DFT results

With HSE12s, we obtain for a (010)-oriented surface of orthorhombic MgNiSi [Pnma] (5.9 Å film) a work function φ of 4.29 eV.

With HSE06 hybrid DFT, we obtain for a (010) film of Bi2InSbTe6 (about 10 Å thick (on the ordered crystal's own axes), with Ga for the outermost Sb) a work function φ of 4.27 eV.

With AM05, we obtain for a (101)-oriented surface of tetragonal AlRu3Ta2 [P4/mmm] (8.8 Å film) a work function φ of 3.29 eV.

With AM05, we obtain for a (101)-oriented surface of tetragonal Nb2Pd [I4/mcm] (7.9 Å film) a work function φ of 3.80 eV.

With r2SCAN+SOC, we obtain for a (100)-oriented surface of tetragonal IrNb2Si2 [P4/mbm] (6.1 Å film) a work function φ of 4.50 eV.

Calculations on a (100)-oriented surface of tetragonal AuBaIn2Si [I4mm] (9.2 Å film) with r2SCAN+SOC yield a work function φ of 3.63 eV.

With HSE03, we obtain for a (100)-oriented surface of orthorhombic Nb5Sn [Cmmm] (6.9 Å film) a work function φ of 4.68 eV.

Calculations on a (001)-oriented surface of monoclinic NiS4V2 [C2/m] (5.2 Å film) with HSEsol yield a work function φ of 5.46 eV.

With r2SCAN+SOC, we obtain for the (10-10) surface of CaAu2In [P63/mmc] (12.2 Å film) a work function φ of 3.53 eV.

Calculations on a (10-10)-oriented surface of hexagonal Cu4Ge2Mn3 [P-62m] (6.0 Å film) with r2SCAN+rVV10 yield a work function φ of 4.53 eV.

With HSE06 hybrid DFT, we obtain for a (0001) film of Mg4PdZn2 (about 7 Å thick (on the ordered crystal's own axes), with In for the outermost Mg) a work function φ of 4.49 eV.

With r2SCAN+rVV10, we obtain for a (11-20)-oriented surface of rhombohedral SeSiY2 [R-3m] (12.1 Å film) a work function φ of 3.75 eV.

With BEEF-vdW, we obtain for a (101)-oriented surface of tetragonal Ba2La4O2Sb3 [I4/mmm] (9.7 Å film) a work function φ of 2.70 eV.

Calculations on the (110) surface of Mg2NbPd3 [P4/mmm] (10.3 Å film) with SG4 yield a work function φ of 4.07 eV.

With TM, we obtain for a (100)-oriented surface of tetragonal Au2CaSi2 [I4/mmm] (10.8 Å film) a work function φ of 4.27 eV.

Calculations on a (100)-oriented surface of monoclinic Ag5Cu3 [C2/m] (9.0 Å film) with HSE06 hybrid DFT yield a work function φ of 4.15 eV.

With r2SCAN meta-GGA, we obtain for a (100)-oriented surface of tetragonal B2Co2Mg [I4/mmm] (3.4 Å film) a work function φ of 4.15 eV.

Calculations on a (0001)-oriented surface of hexagonal As2In2Mg [P63/mmc] (8.6 Å film) with HSE12s yield a work function φ of 4.02 eV.

With r2SCAN meta-GGA, we obtain for a (100)-oriented surface of tetragonal BiCa2Pd2 [P4/mbm] (3.9 Å film) a work function φ of 2.87 eV.

With HSE06 hybrid DFT, we obtain for a (010)-oriented surface of orthorhombic Ga2PdY [Cmcm] (15.0 Å film) a work function φ of 3.34 eV.

Calculations on a slab cut parallel to the (101) plane of SbSc2 (about 7 Å thick) with DFT (PBEsol) yield a work function φ of 2.62 eV.

Calculations on the (100) surface of Zr4CoNi [I422] (12.7 Å film) with HSE06 hybrid DFT yield a work function φ of 2.82 eV.

With HSE06 hybrid DFT, we obtain for a slab cut parallel to the (10-11) plane of AgPt (about 9 Å thick ({20-21} on the underlying hexagonal axes), with Zn for the outermost Ag) a work function φ of 4.74 eV.

With r2SCAN meta-GGA, we obtain for the (10-10) surface of PbSe [P63/mmc] (3.6 Å film) a work function φ of 4.36 eV.

With r2SCAN meta-GGA, we obtain for a (110)-oriented surface of orthorhombic La2NiY [Pnma] (8.6 Å film) a work function φ of 2.89 eV.

Calculations on a (11-20)-oriented surface of rhombohedral BaRh2Zn [R-3m] (4.4 Å film) with r2SCAN meta-GGA (remark: doubtful) yield a work function φ of 3.70 eV.

With rMS-RPBEl, we obtain for a (010)-oriented surface of monoclinic AuCoHf2 [P21/m] (6.2 Å film) a work function φ of 3.82 eV.

With r2SCAN meta-GGA, we obtain for a (11-20)-oriented surface of rhombohedral AgCu5Ni [R3m] (5.2 Å film) a work function φ of 4.33 eV.

With DFT-LDA, we obtain for a (10-10)-oriented surface of rhombohedral OY [R-3m] (10.3 Å film) a work function φ of 3.11 eV.

Calculations on the (101) surface of Th2Ge [I4/mcm] (9.3 Å film) with DFT (PBEsol) yield a work function φ of 3.14 eV.

With r2SCAN meta-GGA, we obtain for the (110) surface of Ti2GeSi3 [Pmm2] (6.7 Å film) a work function φ of 3.91 eV.

Calculations on a slab cut parallel to the (110) plane of Cr3W (about 8 Å thick, with Mo for the outermost Cr) with DFT (PBEsol) yield a work function φ of 5.03 eV.